According to r²SCAN, a Ge dangling bond (backed by two Si and one Ge) with added F near the interface of SiO2 on relaxed Si0.5Ge0.5(001) (1.4 Å into the Si0.5Ge0.5 from interface 1) (remark: one site in one model; the site was built around H, so may be tight; a lower structure may be missing; not checked against measurements) has a binding energy (positive if bound) relative to interstitial F 8.8 Å into the Si0.5Ge0.5 (Fermi level at the VBM of Si0.5Ge0.5) of 1.59 eV, a binding energy (positive if bound) relative to interstitial F 8.8 Å into the Si0.5Ge0.5 (Fermi level at mid-gap of Si0.5Ge0.5) of 1.81 eV and a binding energy (positive if bound) relative to interstitial F 8.8 Å into the Si0.5Ge0.5 (Fermi level at the CBM of Si0.5Ge0.5) of 1.28 eV.